PBE0-D3(BJ)//ωB97X-D3(BJ) gives the gas-phase dissociative ionization e⁻ + AsH2Et → AsH2⁺ + C2H5 + 2 e⁻ (remark: not checked against measurements) a 0 K thermochemical limit for the reaction of 12.00 eV.